Simulation summary

At the PBEsol+D3(BJ) level, Li3Te2 (P-3m1) shows a formation energy of -0.77 eV per atom.
At the PBEsol level, Sc2InYN4 (C2/m) shows a formation energy of -1.44 eV per atom.